First-principles data

PBEsol on HSE06 geometries run on alpha-quartz silica, C_Si–K_i pair, charge 0, spin 1/2, about C1 symmetry, nucleus: K with 7 O at 2.35 to 2.80 Å and 1 C at 3.04 Å, part of the defect, 3.04 Å from the atom with the most spin finished: ³⁹K nuclear quadrupole coupling constant (NQCC), eQV_zz/h = -5.60 MHz, local spin population from Voronoi analysis = 0.005 electrons